Computed values

Calculations on a Ga atom (neighbours O at 1.84, 1.85, 1.87 and 1.89 Å; nearest metal Ga at 3.17 Å; 3.3 Å from the defect) at interstitial H (charge +1; as a hydroxyl; nearest metals Ga at 2.4 Å, Ga at 2.5 Å, Ga at 2.6 Å, Ga at 2.8 Å and Ga at 3.1 Å) in amorphous InGaO_x (In/Ga = 1/5) with r2SCAN (remark: such values missed their lab check; a learned potential made the glass; includes a lasting rearrangement of the glass) yield a C_Q (e²qQ/h) of ⁷¹Ga of 3.4 MHz and an asymmetry parameter of the nuclear quadrupole interaction of 0.78.